Simulation summary

DFT (r2SCAN) predicts that AgNa<sub>2</sub>P (space group Cmcm, No. 63) has an electron effective mass of 0.29 m_0.

DFT (r2SCAN) predicts that ordered Rb<sub>0.5</sub>Na<sub>0.5</sub>HI<sub>2</sub> (space group I222, No. 23) (remark: doubtful) has an electron effective mass of 0.34 m_0.

DFT (r2SCAN) predicts that Ba2IrH5 (space group I4mm) has an electron effective mass of 1.34 m_0.

DFT (r2SCAN) gives CsCuTe (space group P6<sub>3</sub>/mmc, No. 194) (remark: doubtful) an electron effective mass of 0.44 m_0.